Computed values

1. an extra Ru atom in amorphous WO3, charge +2, Fermi level at mid-gap, mean over cells' lowest sites: r2SCAN+rVV10 on r2SCAN geometries (remark: not checked against measurements; a learned potential made the glass; the glass settled further in some cells) solution energy with bulk ruthenium as the reference state -0.75 eV, solution energy relative to an isolated Ru atom -7.42 eV
2. titanium disilicide (space group Cmcm), Cl interstitial defect, energetically preferred site, Cl surrounded by 4 Si and 3 Ti, off-site Si host atoms, with respect to the isolated Cl₂ molecule: RPBE on rescaled r2SCAN geometries (remark: not checked against measurements) solution energy E_sol excluding zero-point energy 5.93 eV, heat of solution with the ZPE correction calculated in r2SCAN 5.98 eV